First-principles data

formula & space group & case & method & remark & DOS near E$_{F}$ (about ±0.4 eV) [states/eV per atom] \\
\hline
La2Au3Al4Si2 & Cmmm & neutral B interstitial, 33-atom cell & OFR2 & - & 0.330 \\
B$_{6}$Nb$_{7}$S & P-1, triclinic & far pair & r²SCAN+SOC & - & 0.363 \\
PtSi$_{2}$ & Fm-3m, cubic & Zn dopant on a Pt site, 1 in 16 & PBEsol & - & 0.349 \\
MoTaW$_{2}$ & F-43m, cubic & neutral Mo vacancy, 32-atom cell & r2SCAN & - & 0.539 \\
B2 InPd & - & As dopant on an In site, 1 in 16 & HSE06 & - & 0.269 \\
L12 Cu$_{3}$Pd & Pm-3m, cubic & In dopant on a Pd site, 1 in 8 & HSE06 & doubtful & 0.184 \\
Cu$_{3}$Ti$_{5}$ & P4/mmm, tetragonal & neutral Cu vacancy (site 1 of 2), 32-atom cell & LDA & - & 1.005 \\
LaMg$_{4}$Sr & F-43m, cubic & - & HSE06 & - & 0.661 \\
Ge$_{3}$Ir$_{4}$ScSr$_{2}$ & P-4m2, tetragonal & Al dopant on a Ge site (4-fold site), 1 in 12 & HSE06 & - & 0.280 \\
HfTi4NbN6 & P3m1 & neutral N vacancy (site 5 of 6), 48-atom cell & HSE06 & - & 0.326 \\
FeHf$_{2}$In & P4/mmm, tetragonal & - & MS-PBEl & - & 0.715 \\
ordered Hf$_{0.25}$Ti$_{0.75}$N & C2/m, monoclinic & Mo dopant on a Ti site (site 2 of 3), 1 in 18 & PBEsol & - & 0.391 \\